Compound & Symmetry & System & Theory & Result \\
\hline
PtCu15 & P-6m2 & - & SevenNet-l3i5 (machine-learned potential) & C44 39.89 GPa; Poisson's ratio (Hill) 0.374; polycrystalline longitudinal sound velocity 4.679 km s⁻¹; shear sound speed (polycrystalline) 2.096 km s⁻¹; ΘD (elastic) 306.6 K \\
Cd₅Sc₄Ti & #123 & - & MACE-MPA-0 (machine-learned potential) & C44 59.59 GPa; Poisson's ratio (Hill) 0.304 \\
Ta5Mo3 & P4/mmm & - & PET-OMat-S (machine-learned potential) & C44 41.05 GPa; ω_max(Γ) of the simulation cell 221.2 1/cm; Poisson's ratio (Hill) 0.379; polycrystalline longitudinal sound velocity 4.461 km s⁻¹; shear sound speed (polycrystalline) 1.968 km s⁻¹; ΘD (elastic) 256.4 K \\
Cu₃Pt₅ & #123 & - & EAM (force field) & C44 91.07 GPa; Poisson's ratio (Hill) 0.368; polycrystalline longitudinal sound velocity 4.058 km s⁻¹; shear sound speed (polycrystalline) 1.853 km s⁻¹; ΘD (elastic) 261.9 K \\
Mo₇Ti₆ & #166 & - & MACE-MPA-0 (machine-learned potential) & C44 27.58 GPa; Poisson's ratio (Hill) 0.387; polycrystalline longitudinal sound velocity 5.424 km s⁻¹; shear sound speed (polycrystalline) 2.326 km s⁻¹; ΘD (elastic) 305.3 K \\
CoRh₄ & #87 & on the lattice of IrRh4 & SevenNet-0 (machine-learned potential) & C44 80.70 GPa; Poisson's ratio (Hill) 0.368; polycrystalline longitudinal sound velocity 5.010 km s⁻¹; shear sound speed (polycrystalline) 2.288 km s⁻¹; ΘD (elastic) 316.4 K \\
HfLa₂N₂S₂ & #139 & - & MACE-MPA-0 (machine-learned potential) & C44 36.33 GPa; Poisson's ratio (Hill) 0.265; polycrystalline longitudinal sound velocity 4.982 km s⁻¹; shear sound speed (polycrystalline) 2.818 km s⁻¹; ΘD (elastic) 351.0 K \\
Ba2SrCl6 & P-62m & on the lattice of Ba2SrBr6 & DFT (r2SCAN) & C44 9.02 GPa \\
AsHgSb & #156 & - & DFT-LDA & C44 33.32 GPa; Poisson's ratio (Hill) 0.332; polycrystalline longitudinal sound velocity 3.299 km s⁻¹; shear sound speed (polycrystalline) 1.654 km s⁻¹; ΘD (elastic) 192.1 K \\
Ca2TaSnO6 & R3 & - & MACE-MPA-0 (machine-learned potential) & C44 34.54 GPa; Poisson's ratio (Hill) 0.315; polycrystalline longitudinal sound velocity 5.171 km s⁻¹; shear sound speed (polycrystalline) 2.689 km s⁻¹; ΘD (elastic) 370.3 K \\
CoAu2PdIn & P3m1 & - & MACE-MPA-0 (machine-learned potential) & C44 20.34 GPa; Poisson's ratio (Hill) 0.397; polycrystalline longitudinal sound velocity 3.266 km s⁻¹; shear sound speed (polycrystalline) 1.351 km s⁻¹; ΘD (elastic) 172.0 K \\
TiZnCd2 & P4/mmm & - & SevenNet-l3i5 (machine-learned potential) & C44 33.87 GPa; Poisson's ratio (Hill) 0.357 \\